First-principles data

compound  symmetry  method  V/N [A^3/atom]
Mn3CN  I4mm  r2SCAN meta-GGA  10.3
KU2O6  P4/nmm  r2SCAN+U  16.9
SrLa4PtSi4  Cmcm  r2SCAN meta-GGA  26.3
Cs2 F6 Li1 V1  I4/mmm, no. 139  r2SCAN+rVV10  15.6